r2SCAN run on a-Ga-Zn-O (cation ratio Ga:Zn = 2:1), O atom (bonded to 1 Ga and 2 Zn; 3.91 Å from the defect) at interstitial H (charge -1; as a hydroxyl; nearest metals Ga at 2.5 Å, Zn at 2.5 Å, Zn at 2.5 Å, Zn at 2.6 Å and Ga at 2.7 Å) (remark: not checked against measurements; a learned potential made the glass; metals trap two of the electrons; includes a lasting rearrangement of the glass; without the cell's charged background, about 0.2 eV higher per unit of positive charge; with the core hole its sign may differ) finished: initial-state O 1s binding-energy shift (relative to its element's mean in the defect-free film) = -0.42 eV, initial-state O 1s binding-energy shift (relative to the same atom without the defect) = -0.02 eV
r2SCAN run on amorphous Ga2O3, O atom (bonded to 3 Ga; 3.81 Å from the defect) at an O vacancy holding two H (charge +2; as one H on metal and a hydroxyl; the missing O was bonded to 3 Ga; nearest metals Ga at 1.8 Å, Ga at 1.9 Å, Ga at 2.3 Å, Ga at 3.0 Å and Ga at 3.7 Å) (remark: not checked against measurements; a learned potential made the glass; without the cell's charged background, about 0.2 eV higher per unit of positive charge; with the core hole its sign may differ) finished: initial-state O 1s binding-energy shift (relative to its element's mean in the defect-free film) = 0.46 eV, initial-state O 1s binding-energy shift (relative to the same atom without the defect) = -0.07 eV
r2SCAN run on amorphous In-Ga-Zn-O (In:Ga:Zn = 3:2:1), O atom (bonded to 2 In and 1 Ga; 2.63 Å from the defect) at an O vacancy (charge +2; the missing O was bonded to 4 In; nearest metals In at 2.3 Å, In at 2.4 Å, In at 2.6 Å, In at 2.7 Å and Ga at 3.3 Å) (remark: not checked against measurements; a learned potential made the glass; the structure isn't a minimum in HSE06; without the cell's charged background, about 0.2 eV higher per unit of positive charge; with the core hole its sign may differ) finished: initial-state O 1s binding-energy shift (relative to its element's mean in the defect-free film) = 0.68 eV, initial-state O 1s binding-energy shift (relative to the same atom without the defect) = 0.33 eV
r2SCAN run on a-In-Ga-O (cation ratio In:Ga = 3:1), O atom (bonded to 2 In and 1 Ga; 3.49 Å from the defect) at an O vacancy (charge +2; the missing O was bonded to 3 In; nearest metals In at 2.2 Å, In at 2.3 Å, In at 2.4 Å, Ga at 3.6 Å and Ga at 3.8 Å) (remark: not checked against measurements; a learned potential made the glass; includes a lasting rearrangement of the glass; without the cell's charged background, about 0.2 eV higher per unit of positive charge; with the core hole its sign may differ) finished: initial-state O 1s binding-energy shift (relative to its element's mean in the defect-free film) = -0.18 eV, initial-state O 1s binding-energy shift (relative to the same atom without the defect) = -0.06 eV